DFT results

Hf$_{2}$Si (dihafnium silicide) (space group No. 140), beryllium at the silicon position, 1 of 8 replaced / PBEsol / substitution energy 2.17 eV
TaSe$_{2}$ (tantalum diselenide) (space group No. 166), two-dimensional (2D) nanosheet, 2L / optB88-vdW / density of states within about 0.2 eV of the Fermi level 0.625 states/eV per atom
ordered PbS$_{0.25}$Se$_{0.5}$Te$_{0.25}$ (space group No. 160) / DSH+SOC / computed widest gap near the Fermi level 0.209 eV / computed gap between filled and empty levels 0.209 eV
HfZr$_{2}$S$_{6}$ (space group No. 162), two-dimensional (2D) nanosheet, 2L / HSEsol / computed band gap 1.88 eV
FeCuSb$_{2}$Te$_{2}$ (space group No. 26) / r2SCAN (remark: not the ground state) / density of states within about 0.4 eV of the Fermi level 0.256 states/eV per atom / spin polarisation near the Fermi level -52.32 % / shear modulus (Hill average) 20.67 GPa / Young's modulus (Hill average) 54.41 GPa / highest zone-centre vibration of the computed cell 211.7 cm⁻¹ / largest spin moment on one atom 2.889 μB
Ba3SnO (space group Imma), N substituting for O, 1 in 6 / r2SCAN / substitution energy 4.23 eV
Pd$_{3}$PtZn$_{2}$ (space group No. 123) / MS-B86bl / density of states within about 0.4 eV of the Fermi level 0.663 states/eV per atom
CuCo$_{2}$Te$_{4}$ (space group No. 141) / vdW-DF-cx / density of states within about 0.4 eV of the Fermi level 0.490 states/eV per atom
TiMoS2Te2 (space group P-6m2), Sb substituting for Mo, 1 in 4 / rev-vdW-DF2 / substitution energy 3.21 eV
Hf$_{3}$TaS$_{2}$Te$_{3}$Se$_{3}$ (space group No. 6) / r2SCAN+D3(BJ) / density 7.494 g/cm³ / mean distance to the nearest neighbour 2.636 Å / lattice constant a 8.894 Å / lattice constant b 3.711 Å / lattice constant c 9.401 Å / β of the conventional cell 90.40 °
In5GaAs2Sb4 (space group Cm), Ti substituting for In (site 2 of 5), 1 in 15 / AM05 (remark: doubtful: the moment doesn't fit the electron count, so bands are partly filled on this k-mesh) / net spin moment of the cell 0.834 μB / largest spin moment on one atom 0.766 μB
HfSe (space group No. 109) / HSE06 / computed widest gap near the Fermi level 0.218 eV / computed gap between filled and empty levels 0.218 eV
KTlI$_{2}$ (space group No. 166), cadmium at the thallium position, 1 of 7 replaced / r2SCAN+rVV10 / substitution energy 1.46 eV
CaLa$_{4}$Ag$_{5}$ (space group No. 123), (110) surface, 10.5 Å thick layer / PBEsol / density of states within about 0.2 eV of the Fermi level 1.023 states/eV per atom
Hf3S4SeTe (space group Cm), sheet, 1 layer / HSE06+D3 / mean distance to the nearest neighbour 2.575 Å / height between the outermost atoms 3.341 Å / lattice constant a 3.698 Å / lattice constant b 19.17 Å
HfWO4 (space group P4/nmm), (100) surface, 7.1 Å film / PBEsol (remark: doubtful: the cells may differ in a second way, such as a distortion that only some of them made, so their differences needn't come from the stated change) / computed band gap 0.00 eV
MgAgInS$_{3}$ (space group No. 8) / PBEsol / shear modulus (Hill average) 15.74 GPa / Young's modulus (Hill average) 43.43 GPa / highest zone-centre vibration of the computed cell 362.5 cm⁻¹ / Poisson's ratio (Hill average) 0.380 / longitudinal speed of sound in a polycrystal 4.476 km/s / transverse speed of sound in a polycrystal 1.969 km/s
Y$_{5}$AgIn$_{4}$ (space group No. 123), (101) surface, 10.5 Å thick layer / r2SCAN+SOC / surface energy 1.25 J/m²
PdNiIn$_{2}$ (space group No. 225), (110) surface, 4.5 Å thick layer / PBEsol / surface energy 1.02 J/m²
Ta$_{2}$MoVS$_{8}$ (space group No. 25), neutral sulfur vacancy (next to 1 Mo and 2 Ta), 24 atoms per supercell, pure elements as reference / HSE06+D3(BJ) (remark: doubtful: it includes the strain energy of another functional's geometry) / defect formation energy 3.73 eV
cubic Laves phase NbCr$_{2}$, vanadium at the niobium position, 1 of 8 replaced / HSE06 / density of states within about 0.4 eV of the Fermi level 0.679 states/eV per atom
ZnAl (space group P4/nmm), (100) surface, 4.2 Å film / PBEsol / density of states within about 0.2 eV of the Fermi level 0.503 states/eV per atom
Sr2MgRh4As3 (space group C222), Au substituting for Rh (site 2 of 3), 1 in 12 / r2SCAN / density of states within about 0.4 eV of the Fermi level 0.554 states/eV per atom
Ge$_{5}$Si (space group No. 155), carbon at the silicon position, 1 of 8 replaced / HSE06 / computed widest gap near the Fermi level 0.480 eV / computed gap between filled and empty levels 0.480 eV